Computed values

BaPd$_{5}$Sb$_{4}$(310) surface in P4/n by r2SCAN -> surface formation energy 0.53 J/m^2
Sr$_{4}$Sb$_{2}$Te in I$\bar{4}$2d by r2SCAN+rVV10 -> compression modulus 36 GPa
LaAuO2 in P63/mmc by r2SCAN -> atomic volume 19.4 Å3/atom
TaS$_{3}$ (tantalum trisulfide) in C2/m by r2SCAN+rVV10 -> crystal density 5.86 g/cm^3, decomposition energy ΔE$_{d}$ (compound minus competing phases) -57 meV per atom, atomization energy per atom 5.32 eV atom⁻¹, electronic density of states at the Fermi level N(E$_{F}$) 0.10 per eV per atom [measured: TaS3 (phase not stated): density = 5.959 g/cm³ (x-ray)]
NaAc$_{3}$GeTe$_{3}$ in Pm$\bar{3}$m by Boltzmann transport at a constant relaxation time (r2SCAN's bands fitted to HSE06's, with spin-orbit coupling) -> S (undoped, T = 300 K) -12 μV K⁻¹, inertial (conductivity) effective mass at 300 K with 10²⁰ electrons/cm³ 0.25 m_e, constant-relaxation-time thermoelectric power for 10²⁰ electrons/cm³ at 300 K -56 μV K⁻¹, p-type conductivity mass at 300 K and a doping level of 10²⁰ cm⁻³ 0.26 m_e, thermopower at 300 K for hole doping of 10²⁰ cm⁻³ within the constant scattering time approximation 57 μV K⁻¹, Fermi surface complexity factor at 300 K for an electron concentration of 10²⁰ cm⁻³ 2.2
TiPtSi in F-43m, temperature: 300, bands: hse06, carriers: holes, doping: 19 by strained cells' stresses (r2SCAN) -> input longitudinal modulus for the AMSET calculation 283 GPa
Bi4CuSnIr7Te3Se8 in R3, (01-12) surface by r2SCAN -> surface formation energy 0.81 J/m^2
Ti$_{4}$GeB$_{4}$N(0001) surface in P$\bar{6}$m2 by r2SCAN -> surface formation energy 2.72 J/m^2
Ca$_{6}$FeN$_{5}$ in R3c by r2SCAN (remark: without scattering by electrons or spins; metallic, and in good metals electrons carry most of the heat; the lattice part leaves out scattering by electrons, so may be too high) -> BTE-calculated LTC along the a axis at 300 K using r2SCAN 1.57 W m⁻¹ K⁻¹, BTE-calculated b-direction phonon thermal conductivity κ$_{ph}$ at 300 K in r2SCAN 1.57 W m⁻¹ K⁻¹, c-axis lattice thermal conductivity at 300 K from the Boltzmann transport equation with r2SCAN 1.61 W m⁻¹ K⁻¹, mean κ$_{lat}$ at 300 K with no phonon–isotope scattering (r2SCAN phonon BTE) 1.59 W m⁻¹ K⁻¹, maximum directional lattice thermal conductivity at 300 K from the Boltzmann transport equation with r2SCAN 1.61 W m⁻¹ K⁻¹
Ta$_{2}$Zn$_{3}$Al$_{14}$Ge in P2$_{1}$/m by r2SCAN, from the optical spectrum -> intraband plasma energy ħω_p 3.70 eV
GeS$_{2}$ (germanium(IV) sulfide) in C2/c, (001) face by r2SCAN+rVV10 -> surface formation energy 0.14 J/m^2
BaAg$_{2}$SiO$_{4}$ in I222, carriers: holes, per-atom: 0.1 by r2SCAN -> r2SCAN-calculated critical temperature for superconductivity at a hole doping level of 0.1 per atom 1.1 K, anisotropic T$_{c}$ at a doping of 0.1 holes per atom (r2SCAN) 1.2 K, EPC constant λ at a p-type doping level of 0.1 holes/atom (r2SCAN) 0.51, logarithmic average frequency of the Eliashberg function α²F(ω) from r2SCAN with 0.1 doped holes per atom 8.8 meV
ZnCoAlO$_{4}$ in P4$_{1}$22 by r2SCAN+U -> E$_{form}$ -2.21 eV atom⁻¹
TlTaO$_{3}$ in Fd$\bar{3}$m by r2SCAN -> crystal density 9.49 g/cm^3, decomposition energy ΔE$_{d}$ (compound minus competing phases) -58 meV per atom, atomization energy per atom 6.16 eV atom⁻¹
SnSi$_{2}$N$_{2}$ in Cmc2$_{1}$ by r2SCAN -> E$_{form}$ -0.72 eV atom⁻¹
Hf$_{2}$ZrTiN$_{4}$ in R$\bar{3}$m by r2SCAN -> compression modulus 271 GPa